Computed values

wurtzite GaN with B on 8.33% of the cation sites ((0001) film at 0% biaxial strain, one quasi-random Ga44B4N48 cell) was studied in r²SCAN+rVV10 (remark: not checked against measurements), where its open-circuit LA velocity along c, vL^D equals 8.32 km/s.

zinc- and titanium-codoped wurtzite GaN, with 12.5% and 12.5% of cation sites occupied, respectively (fully relaxed Ga36Zn6Ti6N48 supercell, one special quasi-random structure) was studied in r²SCAN (remark: not checked against measurements), where its open-circuit LA velocity along c, vL^D equals 7.63 km/s.

wurtzite Al0.75Sc0.25N doped with 8.33% Gd on the cation sites (fully relaxed Al32Sc12Gd4N48 supercell, one special quasi-random structure) was studied in r²SCAN+rVV10, where its open-circuit LA velocity along c, vL^D equals 8.31 km/s.

Within r²SCAN, wurtzite GaN with 4.17% Mg on the cation sublattice and 4.17% O on the anion sublattice (fully relaxed Ga46Mg2N46O2 supercell, one special quasi-random structure) (remark: not checked against measurements) is found to have an open-circuit LA velocity along c, vL^D of 8.05 km/s.

Within r²SCAN+rVV10, wurtzite AlN doped with 41.7% Lu on the cation sites (fully relaxed Al28Lu20N48 supercell, one special quasi-random structure) is found to have an open-circuit LA velocity along c, vL^D of 6.03 km/s.

Within DFT-LDA, beryllium- and titanium-codoped wurtzite GaN, with 12.5% and 12.5% of cation sites occupied, respectively (fully relaxed Ga36Be6Ti6N48 supercell, one special quasi-random structure) (remark: not checked against measurements) is found to have an open-circuit LA velocity along c, vL^D of 7.78 km/s.

cation-deficient wurtzite Al0.83Sc0.17N with 2.08% of cation sites vacant to compensate O on 6.25% of anion sites (fully relaxed Al39Sc8N45O3 supercell, one special quasi-random structure) was studied in r²SCAN+rVV10, where its open-circuit LA velocity along c, vL^D equals 9.69 km/s.

Within r²SCAN, wurtzite Al0.67Sc0.33N with Si on 6.25% of the cation sites and compensating vacancies on 2.08% of the cation sites (stress-free, one quasi-random Al28Sc16Si3N48 cell) is found to have an open-circuit LA velocity along c, vL^D of 8.67 km/s.

wurtzite AlN alloyed with La at 8.33% of cation sites, where La-containing and La-free basal cation planes alternate (Al44La4N48 cell at its equilibrium lattice parameters) was studied in DFT-LDA, where its open-circuit LA velocity along c, vL^D equals 9.83 km/s.

Within GGA-PBEsol, zinc- and silicon-codoped wurtzite Al0.67Sc0.33N, with 8.33% and 8.33% of cation sites occupied, respectively (fully relaxed Al24Sc16Si4Zn4N48 supercell, one special quasi-random structure) is found to have an open-circuit LA velocity along c, vL^D of 8.12 km/s.

wurtzite GaN doped with 16.7% Y on the cation sites (fully relaxed Ga40Y8N48 supercell, one special quasi-random structure) was studied in GGA-PBEsol (remark: not checked against measurements), where its open-circuit LA velocity along c, vL^D equals 6.93 km/s.

calcium- and zirconium-codoped wurtzite AlN, with 8.33% and 8.33% of cation sites occupied, respectively (film orientation (0001), +3% biaxial strain, Al40Ca4Zr4N48 simulation cell, one quasi-random structure) was studied in GGA-PBEsol (remark: not checked against measurements), where its open-circuit LA velocity along c, vL^D equals 8.66 km/s.

Within DFT-LDA, beryllium- and silicon-codoped wurtzite AlN, with 8.33% and 8.33% of cation sites occupied, respectively (fully relaxed Al40Be4Si4N48 supercell, one special quasi-random structure) is found to have an open-circuit LA velocity along c, vL^D of 10.89 km/s.

Within r²SCAN, In-substituted wurtzite Zn0.67Mg0.33O (cation-site fraction 8.33%) with compensating cation vacancies (cation-site fraction 4.17%) (fully relaxed Zn26Mg16In4O48 supercell, one special quasi-random structure) (remark: not checked against measurements) is found to have an open-circuit LA velocity along c, vL^D of 5.78 km/s.

wurtzite AlN with Fe on 16.7% of the cation sites (stress-free, one quasi-random Al40Fe8N48 cell) was studied in r²SCAN+rVV10 (remark: an electronic state is unsure), where its open-circuit LA velocity along c, vL^D equals 10.25 km/s.

Within DFT-LDA, calcium- and germanium-codoped wurtzite GaN, with 8.33% and 8.33% of cation sites occupied, respectively (fully relaxed Ga40Ca4Ge4N48 supercell, one special quasi-random structure) (remark: not checked against measurements) is found to have an open-circuit LA velocity along c, vL^D of 7.66 km/s.

magnesium- and germanium-codoped wurtzite GaN, with 4.17% and 4.17% of cation sites occupied, respectively (fully relaxed Ga44Mg2Ge2N48 supercell, one special quasi-random structure) was studied in DFT-LDA (remark: not checked against measurements), where its open-circuit LA velocity along c, vL^D equals 8.11 km/s.

wurtzite AlN doped with 8.33% In on the cation sites (film orientation (0001), 0% biaxial strain, Al44In4N48 simulation cell, one quasi-random structure) was studied in r²SCAN (remark: not checked against measurements), where its open-circuit LA velocity along c, vL^D equals 10.30 km/s.

wurtzite Ga0.75Sc0.25N doped with 12.5% Lu on the cation sites (fully relaxed Ga30Sc12Lu6N48 supercell, one special quasi-random structure) was studied in HSE (remark: not checked against measurements), where its open-circuit LA velocity along c, vL^D equals 6.33 km/s.

P-doped wurtzite Al0.75Sc0.25N (8.33% anion substitution) (fully relaxed Al36Sc12P4N44 supercell, one special quasi-random structure) was studied in GGA-PBEsol, where its open-circuit LA velocity along c, vL^D equals 8.95 km/s.

Within GGA-PBEsol, sodium- and aluminum-codoped wurtzite ZnO, with 4.17% and 4.17% of cation sites occupied, respectively (fully relaxed Zn44Na2Al2O48 supercell, one special quasi-random structure) (remark: not checked against measurements) is found to have an open-circuit LA velocity along c, vL^D of 6.36 km/s.

wurtzite GaN doped with 25% Yb on the cation sites (fully relaxed Ga36Yb12N48 supercell, one special quasi-random structure) was studied in HSE (remark: not checked against measurements), where its open-circuit LA velocity along c, vL^D equals 6.20 km/s.

wurtzite ZnO doped with 33.3% Ca on the cation sites (fully relaxed Zn32Ca16O48 supercell, one special quasi-random structure) was studied in r²SCAN (remark: not checked against measurements), where its open-circuit LA velocity along c, vL^D equals 5.85 km/s.

zinc- and hafnium-codoped wurtzite AlN, with 8.33% and 8.33% of cation sites occupied, respectively (film orientation (0001), -1% biaxial strain, Al40Zn4Hf4N48 simulation cell, one quasi-random structure) was studied in r²SCAN+rVV10 (remark: not checked against measurements), where its open-circuit LA velocity along c, vL^D equals 9.22 km/s.

Within DFT-LDA, wurtzite AlN doped with 41.7% Sc on the cation sites (film orientation (0001), -1% biaxial strain, Al28Sc20N48 simulation cell, one quasi-random structure) (remark: not checked against measurements) is found to have an open-circuit LA velocity along c, vL^D of 8.12 km/s.

wurtzite AlN doped with 33.3% Sc on the cation sites (film orientation (0001), -2% biaxial strain, Al32Sc16N48 simulation cell, one quasi-random structure) was studied in r²SCAN+rVV10 (remark: not checked against measurements), where its open-circuit LA velocity along c, vL^D equals 9.27 km/s.

Within GGA-PBEsol, wurtzite AlN with Gd on 16.7% of the cation sites ((0001) film at +1% biaxial strain, one quasi-random Al40Gd8N48 cell) (remark: not checked against measurements) is found to have an open-circuit LA velocity along c, vL^D of 8.11 km/s.

Within r²SCAN+rVV10, wurtzite Al0.83Sc0.17N doped with 8.33% Y on the cation sites (fully relaxed Al36Sc8Y4N48 supercell, one special quasi-random structure) is found to have an open-circuit LA velocity along c, vL^D of 9.08 km/s.

wurtzite GaN with Sc on 8.33% of the cation sites ((0001) film at +3% biaxial strain, one quasi-random Ga44Sc4N48 cell) was studied in GGA-PBEsol (remark: not checked against measurements), where its open-circuit LA velocity along c, vL^D equals 7.26 km/s.

wurtzite AlN doped with 8.33% Sc on the cation sites (film orientation (0001), +1% biaxial strain, Al44Sc4N48 simulation cell, one quasi-random structure) was studied in r²SCAN (remark: not checked against measurements), where its open-circuit LA velocity along c, vL^D equals 10.27 km/s.

wurtzite Al0.75Sc0.25N with La on 16.7% of the cation sites ((0001) film at -1% biaxial strain, one quasi-random Al28Sc12La8N48 cell) was studied in DFT-LDA (remark: not checked against measurements), where its open-circuit LA velocity along c, vL^D equals 7.56 km/s.

wurtzite AlN doped with 33.3% Lu on the cation sites (film orientation (0001), -3% biaxial strain, Al32Lu16N48 simulation cell, one quasi-random structure) was studied in DFT-LDA (remark: not checked against measurements), where its open-circuit LA velocity along c, vL^D equals 6.86 km/s.